DFT results

| Compound | Case | Method | Remark | Result |
|---|---|---|---|---|
| Zn on Si's site near the interface of pseudomorphic Si0.75Ge0.25 on Si(001) | 2.0 Å into the Si from interface 1, at a site bonded to 4 Si, Fermi level at the VBM of Si0.75Ge0.25, against hcp Zn and Si | HSE06 | one site in one model; a hybrid's energy for a metal is a doubtful reference; not checked against measurements | ΔE$_{f}$, charge state 0 2.35 eV; ΔE$_{f}$, charge state -1 2.39 eV; ΔE$_{f}$, charge state -2 2.79 eV |
| HCOO adsorbed on Ru(0001) precovered with 2.0 CH2CHCHCH2 per nm² | 1.02 nm² cell | r2SCAN+rVV10//rev-vdW-DF2 | the same calculation in rev-vdW-DF2 missed its lab check on clean surfaces | E$_{f}$ [H$_{2}$O(g)/CH$_{4}$(g)/H$_{2}$(g) reference] 0.76 eV; change in adsorption energy relative to the clean surface (positive = weaker binding) 0.02 eV |
| adsorbed CF$_{3}$C(O)CC(CF)O on θ-CuAl$_{2}$(101) with mixed Al/Cu termination | - | RPBE//rev-vdW-DF2 | the same calculation in rev-vdW-DF2 missed its lab check | ΔE$_{form}$ (ref. H$_{2}$O(g), CH$_{4}$(g), HF(g), H$_{2}$(g)) 11.22 eV |
| interstitial fluorine in amorphous indium zinc oxide (In:Zn = 1:5) | at a site where it rests at charge -1 as a fluoride ion, with F bonded to Zn at 1.96 Å, Zn at 2.04 Å, Zn at 2.10 Å, Fermi level at the conduction band minimum, against ½F2 | HSE06 | a learned potential made the glass; not checked against measurements; one site in one model | ΔE$_{f}$ (charge -1) -2.64 eV |
| atomic H on Ni$_{2}$Si(100) (δ phase, axes b < a < c, Ni-terminated) precovered with 5.7 I per square nanometre | 1.05 nm² cell | r2SCAN+rVV10//rev-vdW-DF2 | the same calculation in rev-vdW-DF2 missed its lab check on clean surfaces | energy of formation from H$_{2}$(g) -0.40 eV; change in adsorption energy relative to the clean surface (positive = weaker binding) -0.06 eV |
| Al(CH3)2Cp adsorbed on Al-terminated Ni2Al3(10-11) | - | optB88-vdW//rev-vdW-DF2 | the same calculation in rev-vdW-DF2 missed its lab check; an adsorbate's ring lies on the surface, and has nearly left its metal | formation energy (against Al(CH3)2Cp(g)) -1.92 eV; formation energy, ΔE$_{form}$, using solid Al, CH$_{4}$ gas and H$_{2}$ gas as references 4.92 eV |
| H interstitial defect near the Si$_{3}$N$_{4}$–GaN(1$\bar{1}$00) interface | 5.8 Å into the GaN from interface 2, bonded to 1 Ga + 1 N at charge +1, bonded to 3 Ga at charge -1, Fermi level at the VBM of GaN, against H2 molecules | HISS | one site in one model; the H stays a proton, with its electrons on the stack's own atoms; not checked against measurements | ΔE$_{f}$, charge state 0 2.96 eV |
| CH adsorbed on Ir(211) with an O precoverage of 3.7 nm⁻² | 1.09 nm² cell | r2SCAN+rVV10//rev-vdW-DF2 | the same calculation in rev-vdW-DF2 missed its lab check on clean surfaces | formation energy referenced to gas-phase CH$_{4}$ and H$_{2}$ 0.78 eV; change in adsorption energy relative to the clean surface (positive = weaker binding) 0.33 eV |
| SiH2Cl adsorbed on Co/Si-terminated CoSi(100) precovered with 1.3 iPr-amd per nm² | 1.56 nm² cell, iPr-amd: N,N'-diisopropylacetamidinate | rev-vdW-DF2 | this method missed its lab check on clean surfaces | E$_{f}$ [SiH$_{4}$(g)/HCl(g)/H$_{2}$(g) reference] -2.48 eV |
| AlH(CH$_{3}$) on Al-terminated Al$_{3}$Ta(110) with a preadsorbed CH$_{3}$O density of 8.6 × 10¹⁴ cm⁻² | 1.4 nm² cell | r2SCAN+rVV10//rev-vdW-DF2 | the same calculation in rev-vdW-DF2 missed its lab check on clean surfaces; the surface itself rearranges; the layer rearranges into a lower form than its reference; an adsorbed state may be short-lived; the layer has a lower arrangement that the search missed | formation energy relative to Al(s) and CH$_{4}$(g) 0.48 eV; change in adsorption energy relative to the clean surface (positive = weaker binding) 0.48 eV |
| near-interfacial Na_i defect in a SiO$_{2}$/Si$_{3}$N$_{4}$ stack | 1.6 Å into the amorphous SiO2 from interface 2, bonded to 3 O at charge +1, Fermi level at the VBM of amorphous Si3N4, against bcc Na | r²SCAN | one site in one model; not checked against measurements | ΔE$_{f}$, charge state +1 -2.80 eV |
| interstitial oxygen in amorphous gallium zinc oxide (Ga:Zn = 2:1) | at a site where it rests at charge 0 as a peroxide ion, with O bonded to Ga at 1.96 Å, Zn at 2.02 Å, and O bonded to Zn at 1.98 Å, Ga at 1.98 Å, Fermi level at the conduction band minimum, against ½O2 | HSE06 (relaxed in HSE06) | a learned potential made the glass; not checked against measurements, and a related check on crystals missed; one site in one model; includes a lasting rearrangement of the glass | ΔE$_{f}$ (charge -1) -0.13 eV; ΔE$_{f}$ (charge -2) -2.22 eV |